DFT (r2SCAN) run on Zr3ZnC in Cmmm, No. 65 finished: average Bader volume of Zr = 16.8 Å³, average Bader volume of Zn = 25.6 Å³, average Bader volume of C = 15.0 Å³
r2SCAN+U run on Mn3Sb(PO4)4 in Cm, No. 8 finished: average Bader volume of Mn = 9.4 Å³, average Bader volume of Sb = 12.6 Å³, average Bader volume of P = 2.8 Å³, average Bader volume of O = 15.0 Å³
r2SCAN+U run on CaFeSi2O6 in C2/c, No. 15 finished: average Bader volume of Ca = 11.7 Å³, average Bader volume of Fe = 9.2 Å³, average Bader volume of Si = 2.8 Å³, average Bader volume of O = 14.4 Å³
r2SCAN+U run on Sr2NiPuO6 in P2_1/c, No. 14 finished: average Bader volume of Sr = 16.2 Å³, average Bader volume of Ni = 8.6 Å³, average Bader volume of Pu = 13.4 Å³, average Bader volume of O = 13.1 Å³
DFT (r2SCAN) run on TiInBi in Ima2, No. 46 finished: average Bader volume of Ti = 13.3 Å³, average Bader volume of In = 26.4 Å³, average Bader volume of Bi = 31.8 Å³
DFT (r2SCAN) run on Ba3LaZn4 in P4/mmm finished: average Bader volume of Ba = 30.9 Å³, average Bader volume of La = 26.8 Å³, average Bader volume of Zn = 33.6 Å³
DFT (r2SCAN) run on La3Ag4Zn4 in Immm, No. 71 finished: average Bader volume of La = 24.0 Å³, average Bader volume of Ag = 23.2 Å³, average Bader volume of Zn = 19.7 Å³
r2SCAN+rVV10 run on C10H13NOS in P-1, No. 2 finished: average Bader volume of C = 9.7 Å³, average Bader volume of H = 6.4 Å³, average Bader volume of O = 12.8 Å³, average Bader volume of N = 14.4 Å³, average Bader volume of S = 32.0 Å³
r2SCAN+rVV10 run on Ba2NAt in R-3m, No. 166 finished: average Bader volume of Ba = 28.5 Å³, average Bader volume of N = 22.8 Å³, average Bader volume of At = 49.5 Å³
DFT (r2SCAN) run on Dy2FeGa8 in P4/mmm, No. 123 finished: average Bader volume of Dy = 16.1 Å³, average Bader volume of Fe = 13.6 Å³, average Bader volume of Ga = 18.8 Å³
DFT (r2SCAN) run on Zr4AgSi4 in C2/m, No. 12 finished: average Bader volume of Zr = 15.2 Å³, average Bader volume of Ag = 19.3 Å³, average Bader volume of Si = 19.7 Å³
DFT (r2SCAN) run on Ba2Ni3Al9 in C2/c, No. 15 finished: average Bader volume of Ba = 23.5 Å³, average Bader volume of Ni = 22.6 Å³, average Bader volume of Al = 15.1 Å³
r2SCAN+rVV10 run on CdSb2F12 in P-1, No. 2 finished: average Bader volume of Cd = 14.1 Å³, average Bader volume of Sb = 8.3 Å³, average Bader volume of F = 14.6 Å³
r2SCAN+rVV10 run on SrZrBi in P4/nmm finished: average Bader volume of Sr = 21.5 Å³, average Bader volume of Zr = 23.4 Å³, average Bader volume of Bi = 46.0 Å³
r2SCAN+rVV10 run on Y2TeSe in R3m, No. 160 finished: average Bader volume of Y = 17.3 Å³, average Bader volume of Te = 38.9 Å³, average Bader volume of Se = 31.6 Å³
DFT (r2SCAN) run on Ca2YScSe4 in P2/m, No. 10 finished: average Bader volume of Ca = 13.6 Å³, average Bader volume of Y = 15.8 Å³, average Bader volume of Sc = 12.3 Å³, average Bader volume of Se = 33.8 Å³
r2SCAN+rVV10 run on La3CSe2 in Fddd, No. 70 finished: average Bader volume of La = 22.5 Å³, average Bader volume of C = 22.6 Å³, average Bader volume of Se = 32.1 Å³
DFT (r2SCAN) run on CaNiIn4 in Pmma, No. 51 finished: average Bader volume of Ca = 15.4 Å³, average Bader volume of Ni = 16.9 Å³, average Bader volume of In = 25.6 Å³
r2SCAN+rVV10 run on CsLiBr2 in P4/nmm, No. 129 finished: average Bader volume of Cs = 38.6 Å³, average Bader volume of Li = 3.9 Å³, average Bader volume of Br = 42.4 Å³
DFT (r2SCAN) run on Hf6RuAl2 in P-62m, No. 189 finished: average Bader volume of Hf = 18.1 Å³, average Bader volume of Ru = 24.6 Å³, average Bader volume of Al = 22.9 Å³
DFT (r2SCAN) run on Y6Co2Ag in Immm, No. 71 finished: average Bader volume of Y = 21.7 Å³, average Bader volume of Co = 28.0 Å³, average Bader volume of Ag = 39.0 Å³
DFT (r2SCAN) run on SrCuAs in P6_3/mmc, No. 194 finished: average Bader volume of Sr = 18.8 Å³, average Bader volume of Cu = 18.2 Å³, average Bader volume of As = 30.0 Å³
DFT (r2SCAN) run on VWCrMn in F-43m finished: average Bader volume of V = 10.0 Å³, average Bader volume of W = 17.4 Å³, average Bader volume of Cr = 11.6 Å³, average Bader volume of Mn = 12.6 Å³
r2SCAN+rVV10 run on RbNbBr3Cl3 in R3m, No. 160 finished: average Bader volume of Rb = 28.0 Å³, average Bader volume of Nb = 11.3 Å³, average Bader volume of Br = 36.5 Å³, average Bader volume of Cl = 32.1 Å³